Crystal, Space group, Theory, "Calculated direct bandgap Eg,dir (G0W0 with SOC) [eV]", Lowest direct bandgap relative to the fundamental bandgap (one-shot GW with spin-orbit interaction) [eV]
monoclinic AgLiF₄, No. 15, G0W0@r2SCAN (with r2SCAN's spin-orbit coupling added), 5.04, 0.11
rhombohedral HfNaON, No. 166, G0W0@r2SCAN (with r2SCAN's spin-orbit coupling added), 5.46, 0.35
hexagonal Pb₂SrCl₆, No. 189, G0W0@r2SCAN (with r2SCAN's spin-orbit coupling added), 4.54, 0.09
monoclinic Ir₃TeBr₇, No. 8, G0W0@r2SCAN (with r2SCAN's spin-orbit coupling added), 2.21, 0.02
hexagonal Bi₂KO₃I, No. 183, G0W0@r2SCAN (with r2SCAN's spin-orbit coupling added), 5.22, 0.70
orthorhombic CdBiO₂I, No. 63, G0W0@r2SCAN (with r2SCAN's spin-orbit coupling added), 2.58, 0.00
monoclinic WSrBa₂O₆, No. 12, G0W0@r2SCAN (with r2SCAN's spin-orbit coupling added), 4.81, 0.13
orthorhombic AlZnSbTe, No. 31, G0W0@r2SCAN (with r2SCAN's spin-orbit coupling added), 2.25, 0.03